C24H10F24N10Ir2 [No. 2]
functional: rVV10
minimum optical phonon frequency ω_min at the Γ point (imaginary modes negative): 23.48 cm⁻¹

CrHfCN [I-4m2]
functional: AM05
DOS near E_F (about ±0.4 eV): 0.474 states/eV per atom
spin polarization near the Fermi level: 43.94 %
maximum site-projected spin moment: 2.575 μ_B

Hf-Cu-Sn compound HfCuSn [No. 194]
functional: PET-OMat-S (machine-learned potential)
Hill-averaged shear modulus G_H: 52.45 GPa
Young's modulus (Voigt–Reuss–Hill average): 135.7 GPa
total energy with respect to the P63mc structure: 21.53 meV atom⁻¹
Voigt-Reuss-Hill Poisson ratio ν_VRH: 0.293
polycrystalline longitudinal sound velocity: 4.077 km/s
speed of sound (shear waves, polycrystal): 2.204 km/s

manganese molybdenum arsenide MnMoAs2 [No. 31], ↑↑↓↓ spin order
functional: DFT-LDA
calculated band-gap energy: 0.00 eV

Hf-Ti-Zn compound Hf3Ti5Zn2 [No. 38]
functional: PET-OMat-S (machine-learned potential)
E_f: -0.05 eV atom⁻¹

In2Al5As4Sb3 [R3m], +1.5% uniaxial strain along [0001]
functional: DFT (PBEsol)
ΔE vs. the undeformed cell: 1.843 meV atom⁻¹
stress along the uniaxial loading direction (positive for tension): 1.461 GPa

strontium magnesium niobium oxide Sr2MgNbO6 [No. 12]
functional: r2SCAN meta-GGA
mean Mg-site bond distance (CN = 6): 2.037 angstrom

Co-Al compound Co3Al2 [No. 166], -1.6% [0001] uniaxial strain
functional: DFT (PBEsol)
DOS near E_F (about ±0.2 eV): 1.100 states/eV per atom
spin polarization near the Fermi level: -66.72 %
maximum site-projected spin moment: 0.869 μ_B
ΔE vs. the undeformed cell: 2.835 meV atom⁻¹
stress along the uniaxial loading direction (positive for tension): -4.522 GPa

Fe3CoPt2Ni2 [Pmmm], -1.5% uniaxial strain along [100]
functional: DFT (PBEsol)
lattice parameter a: 3.599 angstrom
length of lattice vector b: 3.691 angstrom
c lattice constant: 7.213 angstrom
density: 12.72 g/cm³
average distance from each atom to its closest neighbor: 2.540 angstrom
minimum first-shell distance around Fe: 2.526 angstrom

Ca2LaPt2PdCd3 [Amm2]
functional: optPBE-vdW
volume: 23.4 Å³/atom

TaTe3Se [No. 40]
functional: rev-vdW-DF2
calculated band-gap energy: 0.00 eV

In2Al4P3Sb3 [No. 115]
functional: HSE06 hybrid DFT
calculated min. direct gap: 1.061 eV

Ge4SeTe3 [No. 8], applied [010]–[001] shear of +3.6%
functional: r2SCAN meta-GGA
calculated min. direct gap: 0.501 eV

Cu9In2Ge [P4/mmm], +2% biaxial strain in the (110) plane
functional: r2SCAN meta-GGA
volume: 13.6 Å³/atom

Zr-Au-Bi compound Zr6AuBi2 [No. 189]
functional: DFT (PBEsol)
E_f: -0.44 eV atom⁻¹

Co-Au-Ni compound CoAu2Ni2 [No. 107]
functional: DFT-LDA
magnetic moment: 0.50 Bohr magnetons per atom

Zr2Ti3Cr [R-3m]
functional: DFT-LDA
DOS near E_F (about ±0.2 eV): 1.673 states/eV per atom
spin polarization near the Fermi level: -21.31 %
maximum site-projected spin moment: 1.136 μ_B

In6GaP7 [R3]
functional: HSE06 hybrid DFT
calculated min. direct gap: 1.545 eV

MnTiSb2 [P-3m1], spins parallel
functional: r2SCAN meta-GGA
calculated band-gap energy: 0.00 eV

TaPtSi [Pnma], +1.5% biaxial strain in the (001) plane
functional: DFT (PBEsol)
DOS near E_F (about ±0.4 eV): 0.513 states/eV per atom
ΔE vs. the undeformed cell: 7.461 meV atom⁻¹
average of the two in-plane principal stresses (tension taken as positive): 5.323 GPa

copper magnesium oxide CuMg3O4 [No. 166]
functional: HSE06 hybrid DFT
magnetic moment: 0.12 Bohr magnetons per atom

Cr-Pt-Ag compound CrPt9Ag2 [No. 123], ferromagnetic (001) planes stacked antiferromagnetically
functional: DFT (PBEsol)
magnetic moment: 0.00 Bohr magnetons per atom

C8H8Br4 [No. 14]
functional: r²SCAN+rVV10+SOC
remark: doubtful
m_e*: 2.34 m0

Co2B [I4/mcm], -1.2% biaxial strain in the (001) plane
functional: DFT (PBEsol)
strain perpendicular to the (001) plane: 1.384 %